Relaxed structures from a DFT study of Ta(NMe2)5 adsorbed on fluorinated bixbyite Y2O3(111), with 3.1 bridging F per nm²

They can include metastable forms and reference structures, such as a clean host or a free molecule. Learned potentials proposed many of the starting structures, and made any amorphous part.

A slab (C10F12H30N5O66TaY48), relaxed in r2SCAN+rVV10 with the first 43 atoms held:
172
Lattice="14.9658 0 0 -7.4829 12.9608 0 0 0 33" pbc="T T F"
F 4.047 0.017 5.001
F 12.923 3.493 5
F 5.474 9.456 5.006
F 0.049 6.609 5.212
F -1.782 9.61 5.212
F 1.732 9.696 5.212
O 3.622 6.319 5.573
O -3.82 6.661 5.574
O 0.197 12.935 5.573
O 10.936 0.109 5.799
O 9.258 3.16 5.781
O 2.113 3.43 5.799
O 5.593 3.358 5.781
O 7.597 6.435 5.781
O 9.4 9.412 5.8
Y -1.974 5.538 6.064
Y 3.67 8.479 6.064
Y -1.698 11.896 6.064
Y 3.773 2.04 6.223
Y 7.346 2.067 6.154
Y 11.31 2.242 6.223
Y 9.499 5.325 6.154
Y 5.602 5.561 6.154
Y 7.366 8.671 6.223
Y 0 8.637 6.348
Y 1.764 5.469 6.401
Y -3.626 8.694 6.401
Y 1.86 11.75 6.401
Y 0.272 2.369 6.498
Y -5.563 11.536 6.499
Y 5.291 12.004 6.497
O 1.866 0.789 6.745
O 13.347 1.215 6.743
O 7.237 10.947 6.746
O 5.519 0.789 7.097
O 11.52 4.381 7.097
O -0.263 4.499 7.071
O 5.409 7.783 7.095
O 3.713 10.479 7.072
O -3.451 10.934 7.072
O -1.658 7.551 7.281
O 1.77 7.746 7.28
O -0.112 10.617 7.281
O 7.6 2.304 8.303
O 5.713 5.231 8.291
O 9.168 5.398 8.3
O 3.65 2.417 8.449
O 11.039 1.944 8.469
O 7.757 8.582 8.456
O 2.031 5.148 8.608
O -4.042 8.62 8.616
O 2.007 12.153 8.628
O 0.253 2.142 8.719
O -5.744 11.667 8.718
O 5.494 12.103 8.723
Y 2.121 0.93 9.089
Y 13.099 1.362 9.091
Y 7.232 10.659 9.088
Y 5.635 1.338 9.179
Y 10.995 4.207 9.186
Y 5.817 7.41 9.186
Y 0.014 4.326 9.297
Y 7.484 4.313 9.342
Y -3.733 10.79 9.301
Y 3.721 10.789 9.327
Y 3.971 4.422 9.426
Y 9.154 1.219 9.489
Y 1.873 7.29 9.515
Y 9.323 7.304 9.451
Y -2.126 7.698 9.502
Y 0.265 10.94 9.52
O -0.252 6.494 9.874
O 1.972 9.497 9.895
O -1.724 9.925 9.883
O 4.034 0.007 9.992
O 12.95 3.487 9.986
O 5.483 9.472 9.982
O 3.925 6.662 10.14
O 7.205 0.08 10.176
O 11.298 6.21 10.169
O 5.786 3.228 10.349
O 9.285 3.384 10.378
O 7.377 6.327 10.372
O 13.196 0.882 11.328
O 1.661 1.092 11.32
O 7.618 10.98 11.319
O 0.283 4.163 11.534
O 3.442 4.224 11.508
O 9.432 7.849 11.538
O -4.013 10.635 11.531
O 9.547 0.794 11.62
O 3.751 11.127 11.577
O -1.887 7.836 11.818
O 0.265 10.731 11.829
O 1.621 7.4 11.851
Y -0.277 6.282 12.093
Y -1.898 10.044 12.106
Y 0.015 -0.001 12.24
Y -1.743 3.182 12.186
Y 2.175 9.577 12.234
Y 5.633 9.864 12.18
Y -3.875 12.889 12.19
Y 3.647 6.361 12.374
Y -3.78 6.605 12.402
Y 0.063 12.952 12.375
Y 1.973 3.081 12.548
Y 9.359 3.09 12.519
Y 5.443 3.323 12.496
Y 7.611 6.582 12.522
Y 11.364 0.17 12.574
Y 9.183 9.707 12.552
O 4.072 8.476 12.67
O 7.349 2.237 12.827
O -2.106 5.215 12.812
O -1.944 12.163 12.821
O 9.367 5.288 12.895
O 5.697 5.478 12.883
O 11.364 2.354 13.009
O 3.816 1.949 13.059
O 7.284 8.688 13.072
F -0.05 2.028 13.392
F 5.795 11.925 13.392
F -5.695 11.988 13.398
F 2.094 5.089 13.647
F -4.029 8.626 13.622
H -0.203 8.548 13.781
F 2.245 12.002 13.907
H -0.441 10.251 14.304
H 1.688 7.352 14.536
H 4.288 9.409 14.522
C 0.02 9.297 14.572
H 6.462 0.416 14.69
N 1.461 9.456 14.758
H 8.183 0.876 14.969
H 11.236 1.479 15.17
H 5.696 10.269 15.207
C 1.915 8.15 15.259
H 4.471 12.801 15.338
C 7.289 0.438 15.416
H 2.986 8.137 15.441
C 4.763 9.736 15.446
H -0.484 8.922 15.476
H -1.894 11.403 15.584
C 11.417 0.64 15.859
N 0.077 12.072 15.939
H 5.07 8.824 15.984
Ta 1.962 11.249 16.024
H 6.957 1.13 16.204
H 1.403 7.872 16.191
N 3.888 10.563 16.242
N 10.193 0.131 16.441
C -1.181 11.518 16.413
H 12.1 1.023 16.633
H 9.464 2.084 16.835
H -1.032 10.549 16.885
H -1.656 12.189 17.142
H 5.53 11.522 17.167
C 9.635 1.119 17.338
C 4.624 10.962 17.436
H 2.802 8.87 17.746
H 8.687 0.784 17.754
N 1.49 10.52 17.829
H 4.954 10.079 17.999
H 4.016 11.583 18.092
H 10.322 1.316 18.175
C 2.095 9.336 18.426
H 0.184 12.054 18.451
H 1.325 8.6 18.69
C 0.668 11.164 18.839
H -0.106 10.483 19.219
H 2.622 9.598 19.354
H 1.288 11.458 19.698

A slab (C10F12H30N5O66TaY48), relaxed in r2SCAN+rVV10 with the first 43 atoms held:
172
Lattice="14.9658 0 0 -7.4829 12.9608 0 0 0 33" pbc="T T F"
F 4.047 0.017 5.001
F 12.923 3.493 5
F 5.474 9.456 5.006
F 0.049 6.609 5.212
F -1.782 9.61 5.212
F 1.732 9.696 5.212
O 3.622 6.319 5.573
O -3.82 6.661 5.574
O 0.197 12.935 5.573
O 10.936 0.109 5.799
O 9.258 3.16 5.781
O 2.113 3.43 5.799
O 5.593 3.358 5.781
O 7.597 6.435 5.781
O 9.4 9.412 5.8
Y -1.974 5.538 6.064
Y 3.67 8.479 6.064
Y -1.698 11.896 6.064
Y 3.773 2.04 6.223
Y 7.346 2.067 6.154
Y 11.31 2.242 6.223
Y 9.499 5.325 6.154
Y 5.602 5.561 6.154
Y 7.366 8.671 6.223
Y 0 8.637 6.348
Y 1.764 5.469 6.401
Y -3.626 8.694 6.401
Y 1.86 11.75 6.401
Y 0.272 2.369 6.498
Y -5.563 11.536 6.499
Y 5.291 12.004 6.497
O 1.866 0.789 6.745
O 13.347 1.215 6.743
O 7.237 10.947 6.746
O 5.519 0.789 7.097
O 11.52 4.381 7.097
O -0.263 4.499 7.071
O 5.409 7.783 7.095
O 3.713 10.479 7.072
O -3.451 10.934 7.072
O -1.658 7.551 7.281
O 1.77 7.746 7.28
O -0.112 10.617 7.281
O 7.6 2.304 8.303
O 5.713 5.231 8.291
O 9.168 5.399 8.3
O 3.65 2.417 8.449
O 11.039 1.944 8.469
O 7.757 8.582 8.457
O 2.031 5.148 8.608
O -4.042 8.62 8.616
O 2.006 12.153 8.628
O 0.253 2.142 8.719
O -5.744 11.667 8.718
O 5.494 12.103 8.723
Y 2.121 0.93 9.089
Y 13.099 1.362 9.091
Y 7.232 10.659 9.088
Y 5.635 1.337 9.179
Y 10.995 4.207 9.186
Y 5.817 7.41 9.186
Y 0.015 4.326 9.297
Y 7.484 4.313 9.342
Y -3.733 10.79 9.301
Y 3.721 10.79 9.327
Y 3.971 4.422 9.427
Y 9.154 1.219 9.489
Y 1.873 7.29 9.514
Y 9.323 7.304 9.451
Y -2.126 7.698 9.502
Y 0.265 10.941 9.52
O -0.251 6.494 9.873
O 1.972 9.497 9.895
O -1.725 9.925 9.883
O 4.034 0.007 9.992
O 12.951 3.487 9.986
O 5.483 9.472 9.983
O 3.925 6.662 10.14
O 7.205 0.08 10.177
O 11.298 6.21 10.169
O 5.786 3.228 10.349
O 9.284 3.384 10.377
O 7.377 6.327 10.372
O 13.196 0.883 11.328
O 1.66 1.092 11.319
O 7.618 10.981 11.319
O 0.283 4.163 11.534
O 3.443 4.224 11.509
O 9.432 7.849 11.538
O -4.013 10.636 11.53
O 9.547 0.795 11.619
O 3.75 11.128 11.578
O -1.887 7.836 11.817
O 0.265 10.73 11.829
O 1.622 7.399 11.85
Y -0.277 6.282 12.093
Y -1.899 10.043 12.106
Y 0.015 0 12.239
Y -1.742 3.183 12.186
Y 2.175 9.576 12.232
Y 5.633 9.864 12.18
Y -3.875 12.89 12.19
Y 3.648 6.36 12.374
Y -3.78 6.605 12.401
Y 0.066 12.95 12.378
Y 1.973 3.081 12.549
Y 9.359 3.091 12.518
Y 5.444 3.323 12.497
Y 7.611 6.583 12.522
Y 11.363 0.17 12.574
Y 9.183 9.708 12.552
O 4.072 8.476 12.67
O 7.35 2.236 12.829
O -2.105 5.216 12.812
O -1.944 12.163 12.819
O 9.368 5.288 12.895
O 5.698 5.477 12.883
O 11.364 2.356 13.007
O 3.816 1.949 13.06
O 7.284 8.688 13.073
F -0.05 2.028 13.392
F 5.795 11.926 13.392
F -5.695 11.989 13.398
F 2.093 5.089 13.647
F -4.026 8.629 13.62
H -0.198 8.546 13.772
F 2.23 12.008 13.901
H -0.442 10.246 14.301
H 1.693 7.352 14.534
H 4.285 9.415 14.519
C 0.021 9.293 14.567
H 6.446 0.41 14.693
N 1.461 9.456 14.755
H 8.161 0.882 14.978
H 11.207 1.492 15.159
H 5.694 10.276 15.203
C 1.918 8.151 15.257
H 4.453 12.818 15.326
C 7.27 0.434 15.421
H 2.989 8.14 15.438
C 4.759 9.746 15.442
H -0.483 8.913 15.468
H -1.902 11.39 15.582
C 11.395 0.654 15.848
N 0.066 12.068 15.938
H 5.064 8.835 15.985
Ta 1.953 11.252 16.02
H 6.931 1.12 16.212
H 1.407 7.872 16.189
N 3.884 10.577 16.234
N 10.176 0.137 16.434
C -1.188 11.504 16.411
H 12.078 1.041 16.619
H 9.437 2.084 16.834
H -1.034 10.534 16.88
H 5.528 11.545 17.148
H -1.666 12.17 17.144
C 9.617 1.12 17.335
C 4.622 10.986 17.423
H 2.813 8.878 17.738
H 8.674 0.778 17.756
N 1.49 10.519 17.824
H 4.954 10.107 17.993
H 4.015 11.611 18.076
H 10.307 1.321 18.169
C 2.108 9.342 18.422
H 0.175 12.044 18.451
H 1.345 8.601 18.695
C 0.664 11.155 18.837
H -0.107 10.47 19.214
H 2.641 9.611 19.344
H 1.282 11.449 19.697

A slab (C10F12H30N5O66TaY48), relaxed in r2SCAN+rVV10 with the first 43 atoms held:
172
Lattice="14.9658 0 0 -7.4829 12.9608 0 0 0 33" pbc="T T F"
F 4.047 0.017 5.001
F 12.923 3.493 5
F 5.474 9.456 5.006
F 0.049 6.609 5.212
F -1.782 9.61 5.212
F 1.732 9.696 5.212
O 3.622 6.319 5.573
O -3.82 6.661 5.574
O 0.197 12.935 5.573
O 10.936 0.109 5.799
O 9.258 3.16 5.781
O 2.113 3.43 5.799
O 5.593 3.358 5.781
O 7.597 6.435 5.781
O 9.4 9.412 5.8
Y -1.974 5.538 6.064
Y 3.67 8.479 6.064
Y -1.698 11.896 6.064
Y 3.773 2.04 6.223
Y 7.346 2.067 6.154
Y 11.31 2.242 6.223
Y 9.499 5.325 6.154
Y 5.602 5.561 6.154
Y 7.366 8.671 6.223
Y 0 8.637 6.348
Y 1.764 5.469 6.401
Y -3.626 8.694 6.401
Y 1.86 11.75 6.401
Y 0.272 2.369 6.498
Y -5.563 11.536 6.499
Y 5.291 12.004 6.497
O 1.866 0.789 6.745
O 13.347 1.215 6.743
O 7.237 10.947 6.746
O 5.519 0.789 7.097
O 11.52 4.381 7.097
O -0.263 4.499 7.071
O 5.409 7.783 7.095
O 3.713 10.479 7.072
O -3.451 10.934 7.072
O -1.658 7.551 7.281
O 1.77 7.746 7.28
O -0.112 10.617 7.281
O 7.578 2.327 8.295
O 5.706 5.238 8.302
O 9.165 5.428 8.302
O 11.04 1.95 8.451
O 3.655 2.418 8.461
O 7.759 8.584 8.474
O 2.044 5.143 8.612
O -4.051 8.622 8.63
O 2 12.152 8.607
O 0.249 2.143 8.715
O -5.748 11.66 8.728
O 5.495 12.107 8.717
Y 2.118 0.928 9.089
Y 13.095 1.369 9.086
Y 7.229 10.66 9.091
Y 5.638 1.328 9.187
Y 10.987 4.209 9.177
Y 5.828 7.414 9.188
Y 0.008 4.325 9.299
Y 7.487 4.322 9.343
Y -3.733 10.771 9.338
Y 3.718 10.812 9.291
Y 9.147 1.231 9.438
Y 3.98 4.418 9.453
Y 1.88 7.265 9.498
Y 9.334 7.315 9.5
Y -2.12 7.713 9.511
Y 0.23 10.944 9.509
O -0.24 6.494 9.867
O 1.975 9.493 9.867
O -1.732 9.93 9.883
O 12.942 3.489 9.989
O 5.454 9.473 9.972
O -3.459 12.953 9.991
O 7.226 0.071 10.153
O 11.292 6.198 10.152
O 3.942 6.676 10.171
O 5.798 3.219 10.375
O 9.276 3.41 10.369
O 7.397 6.337 10.387
O 13.177 0.893 11.314
O 1.649 1.115 11.309
O 7.587 10.995 11.329
O 9.575 0.878 11.521
O 0.284 4.158 11.526
O 3.459 4.242 11.542
O 3.712 11.133 11.527
O 9.498 7.863 11.641
O -4.014 10.604 11.644
O 1.639 7.404 11.815
O -1.911 7.815 11.777
O 0.267 10.676 11.842
Y -0.266 6.291 12.094
Y 2.17 9.573 12.086
Y -0.012 0.023 12.225
Y -1.741 3.156 12.188
Y 5.57 9.874 12.166
Y -1.868 10.047 12.214
Y -3.861 12.899 12.182
Y 3.657 6.387 12.403
Y -3.749 6.513 12.369
Y 0.141 12.944 12.388
Y 1.97 3.095 12.549
Y 9.368 3.06 12.517
Y 5.459 3.303 12.526
Y 7.622 6.56 12.529
Y 11.3 0.171 12.553
Y 9.087 9.75 12.602
O -1.899 12.236 12.735
O -2.063 5.185 12.825
O 4.001 8.537 12.816
O 7.371 2.201 12.898
O 9.384 5.254 12.909
O 5.707 5.47 12.904
O 7.188 8.659 12.945
O 3.803 1.956 13.08
O 11.371 2.327 13.063
F -0.052 2.032 13.398
F 5.743 11.91 13.39
F -5.743 12.062 13.361
F 2.041 5.152 13.626
F 2.013 12.241 13.662
H -0.008 8.386 13.756
F -3.748 8.197 13.98
H -1.396 7.391 14.319
H 0.275 10.513 14.543
C -0.768 8.25 14.56
N -1.564 9.464 14.733
H -4.067 11.697 14.709
H 9.241 7.315 14.828
H 7.707 8.162 15.109
N 9.405 9.426 15.142
H -2.647 12.653 15.149
C -0.61 10.474 15.198
H 7.589 10.5 15.24
H -1.049 11.468 15.191
H -2.394 5.59 15.349
H 10.883 6.111 15.315
C 8.761 8.114 15.4
H -0.181 8.008 15.456
C -3.504 12.101 15.554
C 8.54 10.423 15.789
H -5.964 11.407 15.796
C -3.186 6.079 15.935
Ta -3.545 9.172 15.876
H -4.166 12.822 16.058
H -0.229 10.262 16.209
N -2.79 7.397 16.386
H 8.811 7.845 16.463
N -3.127 11.032 16.454
H 11.55 5.423 16.788
H 8.294 10.141 16.817
H -0.928 6.706 17.077
H -1.459 12.034 17.265
C -1.768 7.33 17.407
H -1.375 8.326 17.633
C -2.377 11.526 17.585
N -4.314 9.075 17.79
H 10.647 6.97 18.017
H -4.841 11.113 18.032
H -2.963 12.255 18.16
H -2.146 6.899 18.344
H -2.106 10.708 18.252
C 10.373 7.87 18.558
C -4.832 10.181 18.588
H 9.301 7.804 18.796
H 9.109 9.973 18.92
H -4.065 7.878 19.523
H -4.235 10.322 19.502

A slab (C10F12H30N5O66TaY48), relaxed in r2SCAN+rVV10 with the first 43 atoms held:
172
Lattice="14.9658 0 0 -7.4829 12.9608 0 0 0 33" pbc="T T F"
F 4.047 0.017 5.001
F 12.923 3.493 5
F 5.474 9.456 5.006
F 0.049 6.609 5.212
F -1.782 9.61 5.212
F 1.732 9.696 5.212
O 3.622 6.319 5.573
O -3.82 6.661 5.574
O 0.197 12.935 5.573
O 10.936 0.109 5.799
O 9.258 3.16 5.781
O 2.113 3.43 5.799
O 5.593 3.358 5.781
O 7.597 6.435 5.781
O 9.4 9.412 5.8
Y -1.974 5.538 6.064
Y 3.67 8.479 6.064
Y -1.698 11.896 6.064
Y 3.773 2.04 6.223
Y 7.346 2.067 6.154
Y 11.31 2.242 6.223
Y 9.499 5.325 6.154
Y 5.602 5.561 6.154
Y 7.366 8.671 6.223
Y 0 8.637 6.348
Y 1.764 5.469 6.401
Y -3.626 8.694 6.401
Y 1.86 11.75 6.401
Y 0.272 2.369 6.498
Y -5.563 11.536 6.499
Y 5.291 12.004 6.497
O 1.866 0.789 6.745
O 13.347 1.215 6.743
O 7.237 10.947 6.746
O 5.519 0.789 7.097
O 11.52 4.381 7.097
O -0.263 4.499 7.071
O 5.409 7.783 7.095
O 3.713 10.479 7.072
O -3.451 10.934 7.072
O -1.658 7.551 7.281
O 1.77 7.746 7.28
O -0.112 10.617 7.281
O 7.583 2.321 8.299
O 5.703 5.235 8.302
O 9.168 5.415 8.303
O 11.037 1.946 8.459
O 3.653 2.427 8.459
O 7.761 8.582 8.467
O 2.042 5.148 8.615
O -4.043 8.615 8.619
O 1.998 12.145 8.618
O 0.249 2.14 8.716
O -5.752 11.671 8.717
O 5.497 12.1 8.718
Y 2.118 0.933 9.093
Y 13.095 1.362 9.092
Y 7.233 10.658 9.097
Y 5.636 1.339 9.186
Y 10.99 4.209 9.187
Y 5.828 7.412 9.187
Y 0.007 4.319 9.296
Y 7.486 4.32 9.347
Y -3.738 10.793 9.299
Y 3.728 10.8 9.3
Y 9.145 1.223 9.455
Y 3.976 4.424 9.459
Y 1.877 7.277 9.507
Y 9.335 7.308 9.478
Y -2.112 7.693 9.508
Y 0.228 10.936 9.517
O -0.232 6.483 9.875
O 1.975 9.502 9.884
O -1.751 9.914 9.888
O 4.03 0.018 9.988
O 12.94 3.478 9.989
O 5.475 9.463 9.992
O 7.209 0.061 10.168
O 11.305 6.207 10.175
O 3.935 6.684 10.175
O 5.795 3.226 10.378
O 9.277 3.4 10.376
O 7.389 6.335 10.381
O 13.183 0.874 11.325
O 1.648 1.099 11.325
O 7.609 10.981 11.332
O 9.556 0.852 11.546
O 0.278 4.13 11.516
O -4.06 10.675 11.508
O 3.747 11.122 11.525
O 3.447 4.252 11.552
O 9.475 7.849 11.591
O 1.632 7.434 11.835
O -1.85 7.802 11.811
O 0.216 10.651 11.836
Y -0.234 6.252 12.107
Y 2.164 9.613 12.115
Y -1.975 10.018 12.142
Y 14.96 0 12.248
Y -1.756 3.152 12.193
Y 5.61 9.851 12.197
Y -3.869 12.902 12.19
Y 3.647 6.402 12.404
Y -3.736 6.595 12.403
Y 0.111 12.907 12.394
Y 1.963 3.087 12.549
Y 9.363 3.062 12.525
Y 5.459 3.313 12.528
Y 7.628 6.567 12.528
Y 11.302 0.148 12.55
Y 9.175 9.732 12.562
O -2.08 5.189 12.8
O 4.01 8.543 12.822
O -1.933 12.17 12.802
O 7.362 2.187 12.897
O 9.388 5.273 12.899
O 5.701 5.482 12.899
O 7.268 8.669 13.033
O 3.806 1.964 13.07
O 11.359 2.308 13.065
F -0.056 2.026 13.402
F 5.749 11.894 13.401
F -5.71 12.014 13.4
F -3.805 8.833 13.536
F 1.95 5.18 13.586
F 2.006 12.075 13.6
H -0.668 8.779 13.983
H -1.274 10.369 14.616
H 10.796 6.073 14.939
H -2.553 6.873 14.872
C -0.733 9.451 14.871
H 9.373 8.523 15.13
H 0.307 9.749 15.089
H 8.592 10.148 15.082
H -2.846 12.693 15.057
C -3.295 6.413 15.525
H -0.394 6.932 15.547
H -4.365 11.886 15.508
C 8.94 9.322 15.736
H -2.85 5.491 15.928
C -3.423 12.272 15.892
N -1.354 8.784 15.976
H -0.812 12.118 16.054
H 8.021 8.935 16.2
C -0.552 7.647 16.376
H 3.841 0.141 16.581
N -3.696 7.337 16.557
N -2.672 11.224 16.56
H 9.306 6.538 16.662
H 0.446 7.967 16.71
N -5.074 9.794 16.703
Ta -3.122 9.267 16.906
C -1.362 11.739 16.929
H -6.097 11.637 16.972
H -1.025 7.097 17.189
C 10.162 6.773 17.312
H -0.755 10.97 17.41
C -5.679 10.801 17.554
H -1.464 12.584 17.625
H 10.46 5.833 17.798
H 9.822 7.465 18.084
H 8.463 10.369 18.14
H -4.949 11.216 18.25
H -2.627 7.079 18.937
N -2.767 9.177 18.851
H -2.825 11.252 19.192
C -2.534 7.945 19.589
C -2.675 10.324 19.739
H -1.529 7.941 20.033
H -1.69 10.365 20.225
H -3.257 7.84 20.409
H -3.431 10.262 20.534

A slab (C10F12H30N5O66TaY48), relaxed in r2SCAN+rVV10 with the first 43 atoms held:
172
Lattice="14.9658 0 0 -7.4829 12.9608 0 0 0 33" pbc="T T F"
F 4.047 0.017 5.001
F 12.923 3.493 5
F 5.474 9.456 5.006
F 0.049 6.609 5.212
F -1.782 9.61 5.212
F 1.732 9.696 5.212
O 3.622 6.319 5.573
O -3.82 6.661 5.574
O 0.197 12.935 5.573
O 10.936 0.109 5.799
O 9.258 3.16 5.781
O 2.113 3.43 5.799
O 5.593 3.358 5.781
O 7.597 6.435 5.781
O 9.4 9.412 5.8
Y -1.974 5.538 6.064
Y 3.67 8.479 6.064
Y -1.698 11.896 6.064
Y 3.773 2.04 6.223
Y 7.346 2.067 6.154
Y 11.31 2.242 6.223
Y 9.499 5.325 6.154
Y 5.602 5.561 6.154
Y 7.366 8.671 6.223
Y 0 8.637 6.348
Y 1.764 5.469 6.401
Y -3.626 8.694 6.401
Y 1.86 11.75 6.401
Y 0.272 2.369 6.498
Y -5.563 11.536 6.499
Y 5.291 12.004 6.497
O 1.866 0.789 6.745
O 13.347 1.215 6.743
O 7.237 10.947 6.746
O 5.519 0.789 7.097
O 11.52 4.381 7.097
O -0.263 4.499 7.071
O 5.409 7.783 7.095
O 3.713 10.479 7.072
O -3.451 10.934 7.072
O -1.658 7.551 7.281
O 1.77 7.746 7.28
O -0.112 10.617 7.281
O 7.598 2.305 8.302
O 5.712 5.232 8.291
O 9.167 5.4 8.3
O 3.65 2.417 8.449
O 11.039 1.945 8.468
O 7.755 8.584 8.457
O 2.031 5.148 8.608
O -4.043 8.62 8.616
O 2.007 12.153 8.628
O 0.253 2.142 8.719
O -5.745 11.667 8.719
O 5.492 12.103 8.723
Y 2.12 0.93 9.089
Y 13.098 1.363 9.091
Y 7.231 10.659 9.089
Y 5.636 1.337 9.18
Y 10.994 4.208 9.186
Y 5.816 7.411 9.186
Y 0.014 4.326 9.297
Y 7.483 4.314 9.341
Y -3.734 10.79 9.301
Y 3.72 10.791 9.328
Y 3.97 4.421 9.427
Y 9.153 1.22 9.486
Y 1.873 7.29 9.514
Y 9.322 7.304 9.451
Y -2.127 7.699 9.501
Y 0.264 10.942 9.519
O -0.252 6.495 9.873
O 1.972 9.496 9.895
O -1.726 9.925 9.881
O 4.033 0.007 9.991
O 12.95 3.488 9.986
O 5.481 9.473 9.986
O 3.924 6.663 10.141
O 7.206 0.081 10.177
O 11.297 6.211 10.169
O 5.786 3.228 10.349
O 9.284 3.387 10.375
O 7.375 6.328 10.372
O 13.193 0.883 11.329
O 1.659 1.093 11.32
O 7.614 10.982 11.321
O 0.283 4.163 11.535
O 3.442 4.224 11.509
O 9.43 7.851 11.538
O -4.015 10.636 11.53
O 9.55 0.8 11.613
O 3.743 11.127 11.585
O -1.889 7.837 11.816
O 0.264 10.729 11.825
O 1.62 7.398 11.851
Y -0.279 6.282 12.092
Y -1.899 10.046 12.102
Y 0.013 0.001 12.24
Y -1.743 3.183 12.186
Y 2.169 9.573 12.231
Y 5.629 9.865 12.184
Y -3.875 12.89 12.189
Y 3.648 6.361 12.375
Y -3.782 6.607 12.401
Y 0.072 12.949 12.382
Y 1.973 3.082 12.549
Y 9.359 3.093 12.516
Y 5.445 3.322 12.496
Y 7.61 6.584 12.522
Y 11.359 0.174 12.574
Y 9.181 9.709 12.552
O 4.068 8.477 12.678
O 7.352 2.236 12.828
O -2.107 5.217 12.811
O -1.943 12.165 12.814
O 9.366 5.29 12.894
O 5.698 5.477 12.883
O 11.363 2.357 13.008
O 3.816 1.949 13.06
O 7.282 8.69 13.074
F -0.051 2.029 13.392
F 5.79 11.932 13.394
F -5.696 11.99 13.398
F 2.094 5.091 13.649
F -4.032 8.627 13.623
H -0.215 8.564 13.76
F 2.181 12.05 13.899
H -0.47 10.262 14.291
H 1.678 7.378 14.543
H 4.245 9.458 14.527
C -0.004 9.311 14.556
H 6.388 0.428 14.684
N 1.434 9.482 14.754
H 8.092 0.917 14.996
H 11.142 1.534 15.176
H 5.648 10.322 15.217
C 1.892 8.181 15.265
H 4.395 12.865 15.344
C 7.202 0.454 15.424
H 2.961 8.174 15.457
H -0.51 8.927 15.455
C 4.714 9.79 15.453
H -1.953 11.391 15.558
C 11.33 0.697 15.865
N 0.006 12.085 15.93
H 5.019 8.88 15.997
Ta 1.9 11.284 16.021
H 6.845 1.126 16.22
H 1.373 7.903 16.194
N 3.834 10.62 16.241
N 10.11 0.172 16.442
C -1.246 11.508 16.392
H 12.006 1.085 16.642
H 9.358 2.114 16.84
H -1.087 10.537 16.857
H -1.735 12.166 17.125
H 5.472 11.591 17.161
C 9.54 1.151 17.341
C 4.566 11.031 17.432
H 8.596 0.804 17.755
H 2.767 8.921 17.751
N 1.43 10.551 17.823
H 4.897 10.153 18.004
H 3.955 11.655 18.081
H 10.224 1.355 18.179
C 2.051 9.378 18.427
H 0.098 12.066 18.437
H 1.291 8.632 18.692
C 0.59 11.181 18.828
H -0.18 10.49 19.198
H 2.571 9.652 19.355
H 1.198 11.48 19.693
